Simulation summary

Compound, Symmetry, Case, Theory, Result
lone rhenium adatom on suspended monolayer graphene with a subnanometre one-ring pore (six C atoms removed) whose 6 edge atoms are each capped by one hydrogen atom, -, in its adsorbed configuration, r2SCAN+rVV10, Bader charge of Re 0.53 e; Hirshfeld moment of Re 4.59 μB; net spin moment 5 μB; shortest Re-C distance 2.29 Å
individual Re atom on a free-standing 1H-WS2 membrane with a single-atom W vacancy, -, in its adsorbed configuration, r2SCAN+rVV10, Bader charge of Re 1.04 e; shortest Re-S distance 2.38 Å; shortest Re-W distance 3.18 Å
tungsten, Im-3m, Re on W's site at the top of the slip by 1/2[11-1] on (112), r²SCAN, Bader charge of Re (on the site nearest the fault plane) -0.69 e; distance from Re to its nearest atom (on the site nearest the fault plane) 2.688 Å; Bader charge of Re (far from the fault) -0.72 e; distance from Re to its nearest atom (far from the fault) 2.739 Å; relaxation volume (far from the fault) -1.1 Å³
elemental silver, Fm-3m, Re on Ag's site at the top of the slip by 1/6[11-2] on (111), r²SCAN, Bader charge of Re (on the site nearest the fault plane) 0.20 e; distance from Re to its nearest atom (on the site nearest the fault plane) 2.815 Å; Bader charge of Re (far from the fault) 0.19 e; distance from Re to its nearest atom (far from the fault) 2.879 Å; relaxation volume (far from the fault) -1.9 Å³